Calculated properties

We ran DFT-HSE06 on Zn- and W-codoped o-ZrO$_{2}$ (Pca2₁), Zn at 6.25% and W at 6.25% of the cation sublattice (stress-free, one quasi-random Zr28Zn2W2O64 cell) (remark: not checked against measurements) and found that its unit-cell edge length a is 5.297 Å, its unit-cell parameter b is 5.038 Å and its c lattice parameter is 5.078 Å.